Simulation summary

1. GeSc2Te4, nanosheet: r2SCAN meta-GGA (remark: doubtful) work function 4.87 eV
2. ordered NaTa0.5Nb0.5O3 (space group R-3): MACE-MPA-0 (machine-learned potential) (remark: without LO-TO splitting) highest zone-center phonon frequency 908 cm-1
3. CdCrO2 (space group P21/m): DFT (PBE) computed band gap 0.00 eV
4. NiAu (space group R-3m), (0001) in-plane biaxial strain of -2%: DFT (PBE) strain normal to the (0001) plane 1.868 %
5. PtPdSi2 (space group Pmn21), (001) in-plane biaxial strain of -1%: PET-OMat-S (machine-learned potential) volume 15.1 Å³/atom
6. Ta2NbN3 (space group Imm2), -1.5% uniaxial strain along [010]: DFT (PBEsol) longest distance from N to its first shell of neighbours 2.215 Å, mean transverse strain 0.280 %
7. Pb4SSeTe2 (space group Fmmm): DFT (PBE) formation energy -0.46 eV/atom
8. NbSe2, nanosheet, uniaxial strain ε_xx = -1%, x ∥ shortest lattice vector: DFT (PBE) mean distance to the nearest neighbour 2.610 Å, height between the outermost atoms 3.364 Å, shortest distance from Nb to its first shell of neighbours 2.610 Å, longest distance from Nb to its first shell of neighbours 2.618 Å, transverse strain in the plane 0.352 %